First-principles data

Q: What does r2SCAN give for Hf5ScSi4 [P4/m, no. 83]?
A: The elongation of the equilibrium crystal habit is 1.04, the equilibrium crystal shape (ECS) flatness is 1, the Wulff-shape surface energy Σγ_hkl A_hkl/ΣA_hkl is 2.01 J/m², the formation energy ΔE_f for a 5 nm crystallite is -0.531 eV/atom and the equilibrium morphology sphericity is 0.96.

Q: What does r2SCAN give for ordered Hf0.5Ti1.5C [P-3m1, no. 164]?
A: The elongation of the equilibrium crystal habit is 1, the equilibrium crystal shape (ECS) flatness is 1.28, the surface area fraction of the dominant form on the equilibrium crystal shape is 42 %, the Wulff-shape surface energy Σγ_hkl A_hkl/ΣA_hkl is 2.117 J/m², the formation energy ΔE_f for a 5 nm crystallite is -0.446 eV/atom and the equilibrium morphology sphericity is 0.90.

Task: estimate the r2SCAN+U result for CrAsO4 [Pnma, no. 62].
Answer: elongation of the equilibrium crystal habit 1.15, equilibrium crystal shape (ECS) flatness 1.27, surface area fraction of the dominant form on the equilibrium crystal shape 30 %, Wulff-shape surface energy Σγ_hkl A_hkl/ΣA_hkl 1.13 J/m² and formation energy ΔE_f for a 5 nm crystallite -1.714 eV/atom

Task: estimate the r2SCAN result for Sc8CN3 [R-3m, no. 166].
Answer: elongation of the equilibrium crystal habit 1, equilibrium crystal shape (ECS) flatness 1.132, Wulff-shape surface energy Σγ_hkl A_hkl/ΣA_hkl 1.33 J/m² and formation energy ΔE_f for a 5 nm crystallite -1.028 eV/atom

Q: What does r2SCAN+rVV10 give for Ti3Tc2Zn [P4/mmm]?
A: The elongation of the equilibrium crystal habit is 1, the equilibrium crystal shape (ECS) flatness is 1.252, the Wulff-shape surface energy Σγ_hkl A_hkl/ΣA_hkl is 2.59 J/m², the formation energy ΔE_f for a 5 nm crystallite is -0.184 eV/atom and the equilibrium morphology sphericity is 0.95.

Q: What does r2SCAN give for Fe6CoGe [R-3m]?
A: The elongation of the equilibrium crystal habit is 1, the equilibrium crystal shape (ECS) flatness is 1.07, the Wulff-shape surface energy Σγ_hkl A_hkl/ΣA_hkl is 2.22 J/m², the formation energy ΔE_f for a 5 nm crystallite is 0.119 eV/atom and the equilibrium morphology sphericity is 0.97.

Q: What does r2SCAN give for Zr5O2N5 [C2/m]?
A: The elongation of the equilibrium crystal habit is 1.01, the equilibrium crystal shape (ECS) flatness is 1.229, the surface area fraction of the dominant form on the equilibrium crystal shape is 23 %, the Wulff-shape surface energy Σγ_hkl A_hkl/ΣA_hkl is 1.58 J/m², the formation energy ΔE_f for a 5 nm crystallite is -2.116 eV/atom and the equilibrium morphology sphericity is 0.91.

Q: What does r2SCAN give for CaCu5-type Ni5La?
A: The elongation of the equilibrium crystal habit is 1.089, the equilibrium crystal shape (ECS) flatness is 1, the surface area fraction of the dominant form on the equilibrium crystal shape is 33 %, the Wulff-shape surface energy Σγ_hkl A_hkl/ΣA_hkl is 1.87 J/m², the formation energy ΔE_f for a 5 nm crystallite is -0.034 eV/atom and the equilibrium morphology sphericity is 0.97.

Task: estimate the r2SCAN result for Ni3Sr4O9 [P321, no. 150].
Answer: elongation of the equilibrium crystal habit 1.33, equilibrium crystal shape (ECS) flatness 1, Wulff-shape surface energy Σγ_hkl A_hkl/ΣA_hkl 1.05 J/m² and formation energy ΔE_f for a 5 nm crystallite -2.021 eV/atom

Task: estimate the r2SCAN result for Y4GeN3 [P63/mmc, no. 194].
Answer: elongation of the equilibrium crystal habit 1.17, equilibrium crystal shape (ECS) flatness 1, surface area fraction of the dominant form on the equilibrium crystal shape 51 %, Wulff-shape surface energy Σγ_hkl A_hkl/ΣA_hkl 1.57 J/m², formation energy ΔE_f for a 5 nm crystallite -1.428 eV/atom and equilibrium morphology sphericity 0.94

Q: What does r2SCAN give for Sc5Ge2Te2 [Cmce, no. 64]?
A: The elongation of the equilibrium crystal habit is 1, the equilibrium crystal shape (ECS) flatness is 2.063, the surface area fraction of the dominant form on the equilibrium crystal shape is 48 %, the Wulff-shape surface energy Σγ_hkl A_hkl/ΣA_hkl is 0.74 J/m², the formation energy ΔE_f for a 5 nm crystallite is -0.953 eV/atom and the equilibrium morphology sphericity is 0.84.

Task: estimate the r2SCAN result for RuCr8 [I4/mmm, no. 139].
Answer: elongation of the equilibrium crystal habit 1.03, equilibrium crystal shape (ECS) flatness 1, Wulff-shape surface energy Σγ_hkl A_hkl/ΣA_hkl 2.54 J/m² and formation energy ΔE_f for a 5 nm crystallite 0.309 eV/atom

Q: What does r2SCAN+rVV10 give for TlSb [P63mc, no. 186] (remark: with most of the surface rearranged)?
A: The elongation of the equilibrium crystal habit is 1.24, the equilibrium crystal shape (ECS) flatness is 1, the Wulff-shape surface energy Σγ_hkl A_hkl/ΣA_hkl is 0.366 J/m², the formation energy ΔE_f for a 5 nm crystallite is 0.253 eV/atom and the equilibrium morphology sphericity is 0.96.

Q: What does r2SCAN+rVV10 give for Na2Ti2Sb2O [I4/mmm]?
A: The elongation of the equilibrium crystal habit is 1, the equilibrium crystal shape (ECS) flatness is 2.37, the surface area fraction of the dominant form on the equilibrium crystal shape is 50 %, the Wulff-shape surface energy Σγ_hkl A_hkl/ΣA_hkl is 0.609 J/m², the formation energy ΔE_f for a 5 nm crystallite is -1.151 eV/atom and the equilibrium morphology sphericity is 0.82.

Q: What does r2SCAN+rVV10 give for CdRbCl3 [Pnma, no. 62]?
A: The elongation of the equilibrium crystal habit is 1.184, the equilibrium crystal shape (ECS) flatness is 1.06, the surface area fraction of the dominant form on the equilibrium crystal shape is 24 %, the Wulff-shape surface energy Σγ_hkl A_hkl/ΣA_hkl is 0.30 J/m², the formation energy ΔE_f for a 5 nm crystallite is -1.757 eV/atom and the equilibrium morphology sphericity is 0.93.

Task: estimate the r2SCAN result for Sr5BaO6 [C2/m, no. 12].
Answer: elongation of the equilibrium crystal habit 1, equilibrium crystal shape (ECS) flatness 1.001, surface area fraction of the dominant form on the equilibrium crystal shape 67 %, Wulff-shape surface energy Σγ_hkl A_hkl/ΣA_hkl 0.56 J/m², formation energy ΔE_f for a 5 nm crystallite -2.831 eV/atom and equilibrium morphology sphericity 0.81

Q: What does r2SCAN+rVV10 give for ε-Hf3N2?
A: The elongation of the equilibrium crystal habit is 1.08, the equilibrium crystal shape (ECS) flatness is 1, the surface area fraction of the dominant form on the equilibrium crystal shape is 85 %, the Wulff-shape surface energy Σγ_hkl A_hkl/ΣA_hkl is 2.19 J/m², the formation energy ΔE_f for a 5 nm crystallite is -1.414 eV/atom and the equilibrium morphology sphericity is 0.85.

Q: What does r2SCAN give for Zn12Y [I4/mmm, no. 139] (remark: with most of the surface rearranged)?
A: The elongation of the equilibrium crystal habit is 1, the equilibrium crystal shape (ECS) flatness is 1.17, the surface area fraction of the dominant form on the equilibrium crystal shape is 39 %, the Wulff-shape surface energy Σγ_hkl A_hkl/ΣA_hkl is 1.136 J/m², the formation energy ΔE_f for a 5 nm crystallite is -0.081 eV/atom and the equilibrium morphology sphericity is 0.96.

Q: What does r2SCAN give for LaPt2Al [Pnma]?
A: The elongation of the equilibrium crystal habit is 1.02, the equilibrium crystal shape (ECS) flatness is 1.02, the surface area fraction of the dominant form on the equilibrium crystal shape is 29 %, the Wulff-shape surface energy Σγ_hkl A_hkl/ΣA_hkl is 1.191 J/m², the formation energy ΔE_f for a 5 nm crystallite is -1.034 eV/atom and the equilibrium morphology sphericity is 0.94.

Q: What does r2SCAN give for SrPdGa3 [Cmcm]?
A: The elongation of the equilibrium crystal habit is 1, the equilibrium crystal shape (ECS) flatness is 1.032, the surface area fraction of the dominant form on the equilibrium crystal shape is 31 %, the Wulff-shape surface energy Σγ_hkl A_hkl/ΣA_hkl is 0.97 J/m², the formation energy ΔE_f for a 5 nm crystallite is -0.505 eV/atom and the equilibrium morphology sphericity is 0.95.

Task: estimate the r2SCAN result for Nb5Ba2O9 [P4/mmm, no. 123].
Answer: elongation of the equilibrium crystal habit 1, equilibrium crystal shape (ECS) flatness 1.19, surface area fraction of the dominant form on the equilibrium crystal shape 40 %, Wulff-shape surface energy Σγ_hkl A_hkl/ΣA_hkl 1.35 J/m², formation energy ΔE_f for a 5 nm crystallite -2.665 eV/atom and equilibrium morphology sphericity 0.88

Task: estimate the r2SCAN+D4 result for orthorhombic WTe2.
Answer: elongation of the equilibrium crystal habit 1.1, equilibrium crystal shape (ECS) flatness 3.87, surface area fraction of the dominant form on the equilibrium crystal shape 65 %, Wulff-shape surface energy Σγ_hkl A_hkl/ΣA_hkl 0.33 J/m², formation energy ΔE_f for a 5 nm crystallite -0.022 eV/atom and equilibrium morphology sphericity 0.68

Task: estimate the r2SCAN+rVV10 result for Ge5Te6 [R-3m].
Answer: elongation of the equilibrium crystal habit 1, equilibrium crystal shape (ECS) flatness 1.99, surface area fraction of the dominant form on the equilibrium crystal shape 48 %, Wulff-shape surface energy Σγ_hkl A_hkl/ΣA_hkl 0.28 J/m² and formation energy ΔE_f for a 5 nm crystallite 0.033 eV/atom

Q: What does r2SCAN give for ZrNb3 [Immm]?
A: The elongation of the equilibrium crystal habit is 1, the equilibrium crystal shape (ECS) flatness is 1.01, the Wulff-shape surface energy Σγ_hkl A_hkl/ΣA_hkl is 1.991 J/m², the formation energy ΔE_f for a 5 nm crystallite is 0.369 eV/atom and the equilibrium morphology sphericity is 0.96.